Sc3Sb2Te [C2/m, monoclinic]
functional: HSE06
remark: doubtful: it includes the strain energy of another functional's geometry
ΔH_f: -1.2 eV atom⁻¹

Nb2Hf2CN2 [Imm2, orthorhombic]
functional: PBEsol
average DOS within approximately ±0.2 eV of the Fermi level: 0.391 states/eV per atom
isotropic shear modulus μ (Hill approximation): 143.9 GPa
modulus of elasticity (Hill average): 362.9 GPa
ν (Hill average): 0.261
polycrystalline longitudinal elastic wave velocity v_l: 6.371 km s⁻¹
S-wave velocity of the polycrystalline material: 3.623 km s⁻¹

Ga6N3As2Sb [Cm], Fe substituting for Ga (site 4 of 6), 1 in 18
functional: PBEsol
a-axis length: 12.03 Å
unit-cell edge length b: 3.536 Å
c lattice constant: 10.47 Å
⟨d⟩ from the doped site to its 2 NNs: 2.030 Å
ΔV_atom/V_atom: -1.437 %

ilmenite-type ZnSiO3 [R-3], Ni substituting for Zn, 1 in 8
functional: r2SCAN+rVV10
theoretical max. energy gap near E_F: 3.267 eV
theoretical E_gap (HOMO-LUMO): 3.267 eV

GaAl3NPAs2 [Cm, monoclinic]
functional: PBEsol
theoretical E_gap: 0.5 eV

IrCuAl2 [Fm-3m], neutral Al vacancy, 32-atom cell
functional: PBEsol
average DOS within approximately ±0.4 eV of the Fermi level: 0.359 states/eV per atom

Sc4CSe3 [Cmmm]
functional: OFR2
average DOS within approximately ±0.4 eV of the Fermi level: 0.365 states/eV per atom

GaCr6Ge [Pm-3, cubic], Sn substituting for Ga, 1 out of 4
functional: HSE06
average DOS within approximately ±0.4 eV of the Fermi level: 0.555 states/eV per atom

beta-chromium heminitride [P-31m, trigonal], Al substituting for Cr, 1 out of 18
functional: HSE06
remark: doubtful: the cell isn't fully relaxed
energy of substitution: -1.4 eV

ZrY5N6 [C2/m, monoclinic], O substituting for N (site 1 of 2), 1 out of 18
functional: r²SCAN
a-axis length: 5.917 Å
unit-cell edge length b: 10.23 Å
c lattice constant: 5.911 Å
⟨d⟩ from the doped site to its 6 NNs: 2.453 Å
ΔV_atom/V_atom: -0.255 %

Al2CuAg2(11-20) slab [R3m, rhombohedral], thickness t = 4.3 Å
functional: SevenNet-l3i5 (machine-learned potential)
surface energy per unit area: 1.0 J/m2

YGeS(101) slab [P4/nmm, tetragonal], thickness t = 10.3 Å
functional: rMS-RPBEl
remark: doubtful
WF: 4.1 eV